Q: What does PET-MAD corrected by r2SCAN give for B$_5$O$_3$N$_3$ [Ama2, No. 40] (temperature: 1600)?
A: The difference between the largest and the smallest expansion along the cell's axes, from 300 K to 1600 K, in dynamics under a potential corrected by DFT is 164.7 10⁻⁶/K.